DFT results

r²SCAN+rVV10 predicts that a surface Hf atom (bonded to 6 O, and to C of the adsorbate; 1.2 Å below the adsorbate-free surface's top heavy atom) beside intact adsorbed HfCp(NMe2)3 on hydroxylated monoclinic HfO2(001) surface (7.6 bridging OH/nm²) (surface coverage 0.95 nm⁻²) (remark: partly dissociated, with a bond stretched by over 18%; at best metastable, as a reacted form is lower) has a shortest Hf-O bond distance of 1.97 angstrom, a distance from Hf to its farthest bonded O neighbor of 2.20 angstrom and a Hf–C bond length to the adsorbate of 2.78 angstrom.